Computed values

Formula & Space group & System & measured & Method & Remark & Result \\
\hline
Ge-IV(110) slab & - & d_slab = 4.9 Å, hydrogen termination & - & MACE-MPA-0 (machine-learned potential) & - & surface energy γ relative to the bulk crystal and gas-phase H2 0.220 J m⁻² \\
Pb4S3Se & R-3m & (10-10) surface, 3.6 Å film & - & LDA & - & electron affinity 4.18 eV \\
W(111) slab & - & slab thickness = 3.6 Å & W (Im-3m): mean surface energy 2.9 J/m² (crystal-vapour) & WC & doubtful: it includes the strain energy of another functional's geometry & surface energy 3.80 J m⁻² \\
tin germanide SnGe & #156 & - & - & r2SCAN & - & unit-cell parameter a 4.325 Å; c-axis length 14.27 Å \\
niobium tungsten molybdenum silicide NbWMoSi6 & #44 & - & - & PBE & - & density of states within about 0.4 eV of the Fermi energy 0.241 states/eV per atom \\
HfNbN2 & C2/m & - & - & PW91 & - & density of states within about 0.2 eV of the Fermi energy 0.341 states/eV per atom \\
IPZn2 & #160 & 2D slab, 1-layer & - & HSE06+D3(BJ) & - & calculated band-gap energy 2.05 eV \\
gallium sulfide GaS & #186 & 2D slab, thickness of 3 layers & - & PBE+D3(BJ) & - & energy of cleavage 0.30 J m⁻² \\